DFT results

CaAgSn (Imm2)
functional: r2SCAN meta-GGA
states at the Fermi level: 0.25 per eV per atom

MoCrNiIr (Pmmm)
functional: r2SCAN meta-GGA
unscreened plasma energy of free electrons: 5.34 eV
least unscreened plasma energy over polarisations: 4.87 eV
sunlight absorbed by an opaque piece: 34 %
daylight through a 10 nm film: 8 %
width of hyperbolic range: 0.00 eV
mean interband ε2 from 800 to 2500 nm: 48

Tl2Sr3O6 (Pbam)
functional: r2SCAN meta-GGA
calculated band gap: 1.12 eV

NaLiCrCl6 (P312)
functional: r²SCAN+U
volume: 22.2 Å³ per atom

Hf3ZnGa3 (C2/m)
functional: r2SCAN meta-GGA
mean Bader charge (Hf): 1.36 e
mean Bader charge (Zn): -0.61 e
mean Bader charge (Ga): -1.16 e

Y3MnInS7 (P63)
functional: r2SCAN meta-GGA
mean electron effective mass: 2.30 electron masses

Sc4OsHg3 (P4/mmm)
functional: r2SCAN meta-GGA
electrons per atom (filled shells, Sc 3d): 2.0
band centre from the Fermi level (filled shells, Sc 3d): -1.88 eV
electrons per atom (filled shells, Os 5d): 7.2
band centre from the Fermi level (filled shells, Os 5d): -2.17 eV
electrons per atom (filled shells, Hg 5d): 9.9
band centre from the Fermi level (filled shells, Hg 5d): -7.86 eV

ordered Mg0.5Zn0.5 (Pm-3m)
functional: r2SCAN meta-GGA
calculated band gap: 0.00 eV
measured: Mg0.5Zn0.5 (oP4 (AuCd type), Pmma): band gap 0 eV (a metal, no gap)